Calculated properties

## LuAlO3 (No. 161)
PBE results
remark: doubtful
hole mass (harmonic mean over directions): 1.753 m_e

## K2LiP (Cmcm)
LDA results
remark: doubtful
hole mass (harmonic mean over directions): 2.590 m_e

## InAl2P2As (No. 156)
PBE results
hole mass (harmonic mean over directions): 0.261 m_e

## TlInBi2F8 (No. 8)
mBJ results
remark: doubtful
hole mass (harmonic mean over directions): 3.175 m_e

## Nb2SbO7F (No. 38)
PBE results
hole mass (harmonic mean over directions): 1.870 m_e

## HfGeSn4N8 (No. 6)
PBEsol results
remark: doubtful
hole mass (harmonic mean over directions): 1.477 m_e

## MoSeTe (No. 164), nanosheet, number of layers: 3
RPBE results
hole mass (harmonic mean over directions): 0.709 m_e

## CdHgSb2S4Cl2 (No. 31)
LAK results
hole mass (harmonic mean over directions): 1.280 m_e